Simulation summary

At the r2SCAN+rVV10 level, single Mn adatom on a free-standing pristine GaSe monolayer (at its landing site) (remark: this method missed its lab check) shows a distance from the sheet's mid-plane of 3.07 Å.

At the r2SCAN+rVV10 level, one W atom on free-standing graphene with a divacancy whose 4 rim atoms are replaced by O (where it lands) (remark: this method missed its lab check) shows a distance from the sheet's mid-plane of 0.48 Å.

At the r2SCAN+rVV10 level, a single Kr atom on free-standing nanoporous graphene (one hexagon of six C atoms removed, 6 pore-edge atoms substituted by O) (at the transition state for permeation) shows a distance from the midplane of the sheet of 0.00 Å, a lateral separation from the defect centre of 0.00 Å, an atoms-in-molecules (Bader) charge of the krypton atom of 0.02 e, a minimum interatomic distance d_min between guest krypton and the sheet's oxygen of 2.85 Å, an in-plane dilation Δr of the opening, as the mean displacement of the closest atoms away from the guest of 0.03 Å and a maximum atomic displacement Δr_max within the membrane of 0.03 Å.

At the r2SCAN+rVV10 level, single Cr atom on unsupported single-vacancy (SV) graphene, one C removed and the 3 vacancy-edge atoms exchanged for N (at the saddle point for penetration through the sheet) (remark: the saddle is unconfirmed) shows a distance from the sheet's mid-plane of 0.00 Å, an electrons lost by Cr according to Bader charge analysis of 1.36 e, a shortest Cr-N distance of 1.80 Å, a shortest Cr-C distance of 2.29 Å and an E_def(sheet) of 2.28 eV.

At the r2SCAN+rVV10 level, Hf single atom on pristine 1T-phase PtSe2 monolayer, free-standing (at its landing site) (remark: this method missed its lab check) shows a distance from the sheet's mid-plane of 0.31 Å.

According to r2SCAN+rVV10, one Sn atom on free-standing monolayer 1T-ZrS2 with two S vacancies, one in each face and as close as they can be (at the transition state for passing through) has a distance from the sheet's mid-plane of 0.00 Å, an electrons lost by Sn according to Bader charge analysis of -0.45 e, a shortest Sn-Zr distance of 2.70 Å and an E_def(sheet) of 1.66 eV.

At the r2SCAN+rVV10 level, isolated Ta atom on free-standing monolayer h-BN with a four-atom hole (one N and its 3 neighbours) passivated by one H on each of its 6 rim atoms (at its landing site) (remark: this method missed its lab check) shows a distance from the sheet's mid-plane of 1.54 Å.

According to r2SCAN+rVV10, single K atom on free-standing monolayer 1H-MoS2 with a V_MoS6 vacancy complex (one Mo and its six S neighbours missing) (at the saddle point for penetration through the sheet) has a distance from the sheet's mid-plane of 0.00 Å, an electrons lost by K according to Bader charge analysis of 0.67 e, an atomic moment of potassium by Hirshfeld analysis of 0.16 Bohr magnetons, a total magnetisation of 5 Bohr magnetons, a shortest K-Mo distance of 3.18 Å and an E_def(sheet) of 0.16 eV.

According to r2SCAN+rVV10, one Mo atom on free-standing pristine graphene, at 6% biaxial tension (where it lands) (remark: this method missed its lab check) has a distance from the sheet's mid-plane of 1.59 Å.

According to r2SCAN+rVV10, Hf adatom on free-standing graphene with a divacancy having 4 edge C atoms substituted by O (at its landing site) (remark: this method missed its lab check) has a distance from the sheet's mid-plane of 0.39 Å.

According to r2SCAN+rVV10, one Ta atom on free-standing 1L 1H-MoS2 with a 21.8°-misoriented 5-7 tilt boundary with Mo-Mo bonds (at its landing site) (remark: this method missed its lab check) has a distance from the sheet's mid-plane of 1.65 Å.

According to r2SCAN+rVV10, one Ir atom on free-standing 1L 1H-MoS2 with a 21.8°-misoriented 5-7 tilt boundary with Mo-Mo bonds (at the saddle point for penetration through the sheet) has a distance from the sheet's mid-plane of 0.40 Å, an electrons lost by Ir according to Bader charge analysis of -0.32 e, an atomic moment of iridium by Hirshfeld analysis of 0.00 Bohr magnetons, a total magnetisation of 1 Bohr magnetons, a shortest Ir-S distance of 2.28 Å and a shortest Ir-Mo distance of 2.41 Å.